Simulation summary

Q: What does r2SCAN+rVV10 give for the reaction O-H* + Zr(NMe2)4 → O-Zr(NMe2)3* + HNMe2 (Zr(NMe2)4 = tetrakis(dimethylamido)zirconium) at a full inhibitor layer of acetic acid (bound by AcOH + OH* → C2H3O2* + H2O; 3.4 per nm²) on a-SiO2 (4.1 OH/nm²) (simulation cell cross-section 1.45 nm²) (remark: not checked against measurements; from a constrained structure, not a true saddle; one patch of a glass that a learned potential made; the slab has a lower form)?
A: The TS energy relative to separated reactants is -0.03 eV and the energy barrier with respect to the adsorbed state is 1.06 eV.